Calculated properties

When Sc replacing Ti in anatase O2Ti is calculated with HSE06, the d_min(Sc–O), q = +3 is 1.92 Å, the off-centre displacement of the Sc atom at charge +3 is 0.17 Å, the d_min(Sc–O), q = +2 is 1.93 Å, the off-centre displacement of the Sc atom at charge +2 is 0.27 Å, the d_min(Sc–O), q = -1 is 2.04 Å and the off-centre displacement of the Sc atom at charge -1 is 0.00 Å.